Crystal	Space group	Case	Method	Result	experiment
Zr2Hf2C3N	R-3m	ε_biax = +0.8% in the (10-10) plane	PET-OMat-S (machine-learned potential)	strain energy per atom 2.461 meV per atom; ⟨σ∥⟩ (tension positive) 3.878 GPa	-
MoCrTaC3	P3m1	-	r2SCAN	formation energy -0.2 eV atom⁻¹	-
TaLiO3	Cmcm	ε_biax = -2% in the (100) plane	r2SCAN	calculated energy gap 4.3 eV	unstrained TaLiO3 (R3c): band gap 4.6 eV
In2PtSr	Cmcm	-	LDA (VWN)	electronic density of states near the Fermi level (within about 0.2 eV) 0.445 states/eV per atom	-